DFT results

crystal, theory, remark, result
"RhSi/Si(110) interface, with interfacial Mg", r2SCAN, -, interfacial energy γ 0.97 J/m²
Sn/InAlAs2(110) interface, r2SCAN, -, interfacial energy γ 0.44 J/m²
Zr3Ir on AlN(10-10), r2SCAN, -, interfacial energy γ 1.46 J/m²
Pt5Ga3 on ZnO(0001), r2SCAN with HSE06 band edges, this method failed its lab check, n-type Schottky barrier height 0.15 eV; p-type Schottky barrier height 2.35 eV